r2SCAN meta-GGA run on AlPS2TeSe (P1, #1) finished: lowest q = 0 optical phonon frequency ν_opt (minus sign if imaginary) = 64.15 1/cm, mean electronic dielectric constant ε∞ = 5.894, mean long-wavelength refractive index = 2.428